Calculated properties

Crystal, Symmetry, Functional, Result
TiTa5Nb4, P4/mmm, DFT (r2SCAN), calculated bandgap 0.00 eV
Ca2CuN2, I4/mmm, DFT (r2SCAN), saturation magnetisation μ_0M_s 0.15 T; electron spin polarisation at εF -80 %
ZnIn2S4, R3m, r2SCAN+rVV10, electron density-of-states effective mass 0.17 m_e; effective density of states in the conduction band at 300 K 1.8e+18 per cm³; energy offset of the second conduction band from the first 0.39 eV; mh* 0.81 m_e; mdh* 2.3 m_e; VB effective density of states at 300 K 8.8e+19 per cm³
CuAu3Al2, C2/m, DFT (r2SCAN), C_abs/V of a small sphere in water (400–700 nm) 15 μm²/μm³; C_abs/V of a small sphere in water (700–1350 nm) 4.0 μm²/μm³